Computed values

According to r2SCAN + a Boltzmann size-effect model, Li2MgIn (space group Fm-3m) ((110) surface orientation, in-plane transport direction orthogonal to [1-10], no grain boundaries, purely diffuse surface scattering) (remark: not checked against measurements; its bulk resistivity comes from a calculation that missed its lab check) has a resistivity of a 5 nm wide square wire at 295 K of 26.6 uOhm cm, a resistivity of a 10 nm wide square wire at 295 K of 17.9 uOhm cm and a resistivity of a 20 nm wide square wire at 295 K of 13.3 uOhm cm.
According to RPBE, interstitial S at the asymmetric 52.2° grain boundary (3 -4 0)/(2 -11 10) (Σ75) in fcc Cu (site ranked 33 of 62 from the most stable by a learned potential, 1.04 solute atoms per nm²) (remark: not checked against measurements; the solute changed the boundary's structure) has a solute segregation energy with respect to the most stable solute site in bulk Cu (negative for attraction) of -0.45 eV.
According to HSE06-D3//r2SCAN+rVV10, Si(nPr)(OMe)3 adsorbed on α-cristobalite SiO2(101) with 4.9 single silanols per nm² (adsorbed without dissociation, 0.61/nm²) (remark: the same calculation in r2SCAN+rVV10 missed its lab check) has an adsorption energy (negative if bound) of -1.16 eV.
At the binary-encounter-Bethe (BEB) theory on Hartree-Fock orbitals with an ωB97M-V threshold level, gaseous SnH2Ph (name: dihydrido(phenyl)tin) (remark: not checked against measurements) shows an electron collisional ionisation rate coefficient in a Maxwellian plasma with kT_e = 2 eV of 8.9e-16 m³/s, an electron collisional ionisation rate coefficient in a Maxwellian plasma with kT_e = 3 eV of 5.5e-15 m³/s, an electron collisional ionisation rate coefficient in a Maxwellian plasma with kT_e = 5 eV of 2.9e-14 m³/s and an electron collisional ionisation rate coefficient in a Maxwellian plasma with kT_e = 10 eV of 1.3e-13 m³/s.
At the B2GP-PLYP-D3(BJ)//ωB97X-D3(BJ) level, the gas-phase dissociative ionization e⁻ + Ru(MeCp)(dmpd) → Ru(dmpd) + MeCp⁺ + 2 e⁻ (dmpd: 2,4-dimethylpentadienyl) (remark: not checked against measurements; a ground state's spin is unsure) shows a thermodynamic threshold energy at 0 K of 13.63 eV.
At the DFT (r2SCAN) level, Sr3Al2Sn2 (space group Immm) (r2SCAN-relaxed structure, a < b < c) shows a (ρ₀λ)_a, constant mean free path of 28.8 ×10⁻¹⁶ Ω m², a ρ₀λ product along b (constant mean free path approximation) of 37.8 ×10⁻¹⁶ Ω m², a ρλ along the c axis at constant λ of 302 ×10⁻¹⁶ Ω m² and a product of bulk resistivity and electron mean free path ρ0λ (constant λ, conductivity averaged over directions) of 46.5 ×10⁻¹⁶ Ω m².
According to rev-vdW-DF2//r2SCAN+rVV10, Pt(MeCp)Me3 adsorbed on bare Ge(100), with buckled dimers (p(2×2)) (coverage 0.78 per nm², reacted: split into PtC8H13 (on Ge) and CH3 (on Ge), 1 Pt-C bond opened) (remark: the same calculation in r2SCAN+rVV10 missed its lab check; other products may be lower) has a reaction energy for chemisorption from the gas, with reaction at the surface (negative = exothermic) of -2.32 eV.
At the ωB97X-D3(BJ) level, the product complex (PC) for the ligand exchange WCl6(g) + Al(CH3)3(g) → W(CH3)Cl5(g) + Al(CH3)2Cl(g) (singlet state) shows a tungsten–chlorine distance for the bond that the reaction cleaves of 4.49 angstrom, a Mayer bond order (MBO) of the W–Cl bond cleaved during the reaction of 0.00, an aluminum–carbon distance for the bond that the reaction cleaves of 3.49 angstrom, a Mayer bond order (MBO) of the Al–C bond cleaved during the reaction of 0.00, a d(W–C) for the bond formed by the reaction of 2.11 angstrom and a Mayer bond order of the new W–C bond made by the reaction of 1.11.
At the DD-PBE0 level, interstitial oxygen in amorphous indium zinc oxide (In:Zn = 5:1) (at a site where it rests at charge 0 as a peroxide ion, with O bonded to In at 2.11 Å, In at 2.27 Å, and O bonded to Zn at 2.15 Å, In at 2.23 Å, In at 2.23 Å, Fermi level at the conduction band minimum, against ½O2) (remark: a learned potential made the glass; not checked against measurements, and a related check on crystals missed; a single hole may be bound too weakly; one site in one model) shows an E^f (q = -1) of 0.58 eV.
At the r2SCAN on r2SCAN+rVV10 geometries level, a slab model of the orthorhombic Pca21 HfO2 (001) surface (free-standing, 8 cation layers) (polar axis ∥ c, H2O coverage of 2 per 26 Å² cell on each face, face signs from as-cut P) (remark: not checked against measurements; the film left that phase as it relaxed, and what it became depends on the search) shows a surface excess energy per unit area relative to the parent crystal and gaseous H2O at 0 K, averaged over both sides of -0.212 J m⁻² and an E_rel w.r.t. monoclinic P21/c bulk and H2O(g) at 0 K of 18.3 meV per cation.
At the r2SCAN+rVV10 level, a shorted MIM capacitor with a wurtzite Al0.67Sc0.33N(0001) dielectric and Al(111) electrodes (8 cation planes thick, ordered alloy with zigzag chains of the rarer cation, fcc Al strained to fit the film, abrupt single-domain model, with 1 N removed and 1 O added for each outermost cation at its top interface, polarized away from the top interface, planes counted from the interface that the polarization points away from) (remark: not checked against measurements) shows an average Bader charge of the cations in cation plane 7 of 2.23 e and an average Bader charge of the cations in cation plane 8 of 2.05 e.
At the BEEF-vdW on rescaled rev-vdW-DF2 geometries level, Mo in place of one Si atom in the top plane of the Co/Si-terminated CoSi(100) surface (remark: the same calculation in rev-vdW-DF2 missed its lab check on pure metals; the clean slab may be magnetic) shows an E_sub (Mo replacing Si, solid Mo and Si as references) of 1.93 eV.
At the B2GP-PLYP-D3(BJ)//ωB97X-D3(BJ) level, the gas-phase dissociative ionization e⁻ + AsHEt → AsEt⁺ + H + 2 e⁻ (remark: not checked against measurements) shows a thermodynamic threshold energy at 0 K of 11.24 eV.
At the r2SCAN on r2SCAN+rVV10 geometries level, a surface Al atom (bonded to 3 O, and to O of the adsorbate; 0.3 Å above the adsorbate-free surface's top heavy atom) beside intact adsorbed MoOCl4 on pristine (0001) facet of α-phase Al2O3 (θ = 0.73 nm⁻²) (remark: partly dissociated, with a bond stretched by over 18%; a bond of the surface opens) shows a ground-state partial charge on Al from Bader analysis of 2.48 e and a Q_Bader of Al (final state, incl. core-hole charge) of 2.97 e.
At the harmonic transition-state theory on r2SCAN+rVV10//rev-vdW-DF2 level, the reaction Ti(CH3CH(CH3)O)* + H* → Ti* + CH3CH(CH3)OH* on Si-terminated C54-TiSi2(111) (remark: the same calculation in rev-vdW-DF2 missed its lab check on barriers; the saddle is only one stage's, and another may be higher; DFT didn't follow the whole path) shows a log10 of the forward rate constant in site⁻¹ s⁻¹ at 200 °C and unit coverages of -8.4, a log10 of the forward rate constant in site⁻¹ s⁻¹ at 300 °C and unit coverages of -4.6, a log10 of the forward rate constant in site⁻¹ s⁻¹ at 400 °C and unit coverages of -2.0 and a log₁₀(k_−1/s⁻¹), reverse step, per site with θ = 1 for each reacting adsorbate, T = 300 °C of 11.6.
According to ωB97M-V//ωB97X-D3(BJ), the gas-phase dissociative ionization e⁻ + MeNH2 → CH2NH2⁺ + H + 2 e⁻ (parent molecule: methylamine) has a thermodynamic threshold energy at 0 K of 10.13 eV.
At the scalar-relativistic r2SCAN level, an isolated pair of neutral Be and Tl atoms (lowest electronic state found, spin-unrestricted) shows a ⟨S**2⟩ at r = 1.6 Å of 3.76, a ⟨S**2⟩ at r = 1.8 Å of 3.76, a ⟨S**2⟩ at r = 2 Å of 0.83, a ⟨S**2⟩ at r = 2.2 Å of 0.83 and a ⟨S**2⟩ at r = 2.4 Å of 0.82.
According to LAK on r2SCAN geometries, an O atom (bonded to 2 In and 3 Zn; to 1 In and 3 Zn without the defect; 3.58 Å from the defect) at interstitial H (charge +1; as a hydroxyl; nearest metals In at 2.5 Å, Zn at 2.6 Å, In at 2.6 Å, Zn at 2.7 Å and Ga at 2.9 Å) in amorphous InGaZnO4 of low density (5.53 g/cm³) (remark: such values missed their lab check; a learned potential made the glass; includes a lasting rearrangement of the glass) has a nuclear quadrupole coupling constant C_Q of ¹⁷O of -2.07 MHz.
At the RPBE//rev-vdW-DF2 level, the reaction AlH3(N(CH3)3)* → AlH2(N(CH3)3)* + H* on Al/Ni-terminated NiAl(110) precovered with 4.3 CO per nm² (0.94 nm² cell) shows a transition-state energy relative to the adsorbed reactant of 0.12 eV, an ETS − E(gas-phase reactant) of -0.71 eV and a transition-state energy relative to that on the clean surface, both referenced to the gas phase of 0.24 eV.
At the DFT (r2SCAN) level, interstitial hydrogen in amorphous indium gallium zinc oxide (In:Ga:Zn = 10:1:1) (remark: a learned potential made the glass; not checked against measurements; the RPA puts such levels lower in energy) shows a standard deviation over sites of the (+1/-1) transition level (only hydride configurations counted for charge -1) of 0.17 eV.
At the r2SCAN+rVV10 level, a free-standing Hf0.5Zr0.5O2 slab (parent phase: monoclinic P21/c, orientation: (111), cation layers: 5) (Hf and Zr alternating from plane to plane, clean and uncapped) (remark: not checked against measurements) shows an average cation Bader charge in cation layer 1 from the surface (averaged over both surfaces) of 2.62 e, an average cation Bader charge in cation layer 2 from the surface (averaged over both surfaces) of 2.67 e and an average cation Bader charge in cation layer 3 from the surface (averaged over both surfaces) of 2.66 e.
According to HSE06 on r2SCAN geometries, cubic SiC (3C, F-43m) with 3.7% of the carbon atoms replaced by antimony (1.8×10²¹ cm⁻³) (periodic charge-neutral doping, pristine r2SCAN lattice constants, SOC not included) (remark: not checked against measurements; the valence band edge is ill-defined) has a computed mean energy of the Sb p level in the gap (above the valence band edge) of 0.51 eV, a computed bottom of the Sb p level in the gap (above the valence band edge) of 0.33 eV, a computed top of the Sb p level in the gap (above the valence band edge) of 0.77 eV, a filling fraction of the gap level with Sb p character of 100 % and a share on Sb of the Sb p level in the gap of 34 %.
According to transition-state theory on r2SCAN+rVV10 (no better than guessing on published processes), the initial uptake of bis(ethylcyclopentadienyl)ruthenium after the inhibitor butylphosphonic acid (100 Pa; a layer with a one-molecule gap in each cell wherever it stays) on pristine Ru(0001) compared to a-Al2O3 with a surface OH density of 7.2 per nm² (p_precursor = 10 Pa) (remark: this method missed its lab check on sticking probabilities; first steps on ideal surfaces, not a film's selectivity; one patch of a glass that a learned potential made; the slab has a lower form; this approach missed its lab check on selectivity; uptake on Ru(0001) is rough) has a log10 of the Ru(0001)/Al2O3 uptake rate ratio at 150 °C of 5.1.
At the transition-state theory on r2SCAN-D4//ωB97M-V level, the gas-phase reaction Sr(OiPr)2 → SrH(OiPr) + Me2CO (remark: not checked against measurements; the saddle lies below the separated products) shows a log10 of the high-pressure-limit unimolecular rate constant k∞ in s⁻¹ at 200 °C of -3.9, a log10 of the high-pressure-limit unimolecular rate constant k∞ in s⁻¹ at 300 °C of 0.2 and a log10 of the high-pressure-limit unimolecular rate constant k∞ in s⁻¹ at 400 °C of 3.1.